Computed values

We ran MS-PBEl on a Cs dopant on a Ba site (next to 12 Ag and 6 Au) in orthorhombic Ba2Au5Ag5 in Pmmm (site fraction 1/4) (remark: doubtful: it includes the strain energy of another functional's geometry) and found that its substitution energy is 2.05 eV.

When a substitutional Y atom in body-centered cubic Au (site fraction 1/32) is calculated with PET-MAD-S 1.6 (machine-learned potential), the substitution energy is -2.90 eV.

We ran r²SCAN+rVV10 on a Cd dopant on an Ag site (13-fold site) in hexagonal Pd2Ag7 in P-62m (site fraction 1/21) (remark: doubtful: it includes the strain energy of another functional's geometry) and found that its substitution energy is -0.50 eV.

We ran HSE06 on a Zn dopant on an Ir site (site 1 of 2) in orthorhombic NbIr in Pmma (site fraction 1/12) and found that its substitution energy is 1.26 eV.

When a Ge dopant on a S site in cinnabar (HgS) (site fraction 1/12) is calculated with HSE06+D3(BJ), the substitution energy is 2.46 eV.

When Si substituting for P in monazite-type BiPO4 in P21/c (1 in 4) is calculated with HSE06, the substitution energy is 1.82 eV.

When a Rh dopant on an Al site (6-fold site) in θ-Al2O3 in C2/m (site fraction 1/24) is calculated with rev-vdW-DF2 (remark: doubtful: it includes the strain energy of another functional's geometry), the substitution energy is 6.40 eV.

When a Ca dopant on a Sr site in tetragonal Sr3Ni4Sb4 in I-42m (site fraction 1/9) is calculated with optB88-vdW (remark: doubtful: it includes the strain energy of another functional's geometry), the substitution energy is 0.04 eV.